## TaHf₇C₅ (space group Cm)
PBEsol results
Hf–neighbour distance averaged over the 3 closest atoms: 2.258 Å
Ta–neighbour distance averaged over the 3 closest atoms: 2.177 Å

## HfTi2MoN2 (space group C2)
r2SCAN results
Hf–neighbour distance averaged over the 3 closest atoms: 2.183 Å

## Ta₅Hf₃C₅ (space group Cm)
PBEsol results
Hf–neighbour distance averaged over the 3 closest atoms: 2.249 Å
Ta–neighbour distance averaged over the 3 closest atoms: 2.176 Å